Simulation summary

Cr2RhCo in Fm-3m was studied in PBE, where its net magnetic moment μ equals 1.47 μB per atom.